Calculated properties

1. reaction Ir(CH2CHCH2)2* + H* → Ir(CH2CHCH2)* + CH3CHCH2* on the Ir(211) surface: rev-vdW-DF2 Ir-C distance in the transition state (breaking bond) 2.32 Å, C-H distance in the transition state (forming bond) 1.45 Å, magnitude of the transition state's imaginary frequency (rigid slab) 695 cm-1, net Bader charge on the adsorbate in the transition state -0.04 e, zero-point correction to the forward barrier 0.02 eV